First-principles data

Crystal; Symmetry; Theory; Result
Rb3CaY3Te7; R3m, rhombohedral; r²SCAN+rVV10; compression modulus 32 GPa
Ga3Se4; C2/m, monoclinic; r²SCAN+rVV10; magnetization M 0.00 Bohr magnetons per atom